* amorphous GaZnO_x (Ga/Zn = 2/1), O atom (bonded to 2 Ga and 1 Zn; 2.90 Å from the defect) at an O vacancy holding one H (charge +1; as H on metal; the missing O was bonded to 3 Ga; nearest metals Ga at 1.6 Å, Ga at 2.2 Å, Ga at 2.7 Å, Zn at 3.2 Å and Ga at 3.5 Å): HSE06 on r2SCAN geometries (remark: such values missed their lab check; a learned potential made the glass) ¹⁷O quadrupole coupling constant (C_Q) 4.64 MHz
* non-crystalline In2O3, O atom (bonded to 4 In; 3.69 Å from the defect) at interstitial H (charge +1; as a hydroxyl; nearest metals In at 2.6 Å, In at 2.7 Å, In at 2.8 Å, In at 2.9 Å and In at 2.9 Å): LAK on r2SCAN geometries (remark: such values missed their lab check; a learned potential made the glass) ¹⁷O quadrupole coupling constant (C_Q) -2.01 MHz
* amorphous In-Zn oxide (In:Zn = 1:1), O atom (bonded to 2 In and 2 Zn; 3.03 Å from the defect) at interstitial H (charge -1; as H on metal; nearest metals In at 1.9 Å, Zn at 2.0 Å, In at 2.2 Å, In at 3.0 Å and In at 3.4 Å): LAK on r2SCAN geometries (remark: such values missed their lab check; a learned potential made the glass; usually not the lowest form at this charge; includes a lasting rearrangement of the glass) ¹⁷O quadrupole coupling constant (C_Q) 2.70 MHz
* amorphous 10:1:1 indium-gallium-zinc oxide, O atom (bonded to 4 In; 3.72 Å from the defect) at interstitial H (charge -1; as a hydroxyl; nearest metals In at 2.4 Å, In at 2.7 Å, In at 2.8 Å, Ga at 2.9 Å and In at 3.4 Å): r²SCAN (remark: such values missed their lab check; a learned potential made the glass; the structure isn't a minimum in HSE06; it may ionize in a larger cell; metals trap two of the electrons, and in HSE06 such forms are almost never as stable as charge +1; includes a lasting rearrangement of the glass) ¹⁷O quadrupole coupling constant (C_Q) -3.62 MHz, asymmetry parameter η of the electric field gradient tensor 0.51
* amorphous In-Ga oxide (In:Ga = 2:1), O atom (bonded to 2 In and 1 Ga; 2.71 Å from the defect) at an O vacancy (charge 0; the missing O was bonded to 4 In; nearest metals In at 1.7 Å, In at 1.9 Å, In at 2.3 Å, In at 2.4 Å and Ga at 3.5 Å): LAK on r2SCAN geometries (remark: such values missed their lab check; a learned potential made the glass; it may ionize in a larger cell) ¹⁷O quadrupole coupling constant (C_Q) 4.76 MHz
* amorphous In-Zn oxide (In:Zn = 1:2), O atom (bonded to 1 In and 3 Zn at 1.94 to 2.16 Å), defect-free, quenched sample 3: r2SCAN with semicore states (remark: such values missed their lab check; a learned potential made the glass) ¹⁷O quadrupole coupling constant (C_Q) -1.15 MHz
* a-InGaZnO4 obtained at a quenching rate of 3 K ps⁻¹, O atom (bonded to 2 In, 1 Ga and 1 Zn; 3.96 Å from the defect) at interstitial H (charge -1; as a hydroxyl; nearest metals Zn at 2.5 Å, In at 2.6 Å, In at 2.7 Å, In at 2.7 Å and In at 2.7 Å): r²SCAN (remark: such values missed their lab check; a learned potential made the glass; metals trap two of the electrons, and in HSE06 such forms are almost never as stable as charge +1; includes a lasting rearrangement of the glass) ¹⁷O quadrupole coupling constant (C_Q) 2.20 MHz, asymmetry parameter η of the electric field gradient tensor 0.15
* amorphous InGaO_x (In/Ga = 1/2), O atom (bonded to 1 In and 2 Ga at 1.86 to 2.06 Å), defect-free, quenched sample 6: r2SCAN with semicore states (remark: such values missed their lab check; a learned potential made the glass) ¹⁷O quadrupole coupling constant (C_Q) 5.34 MHz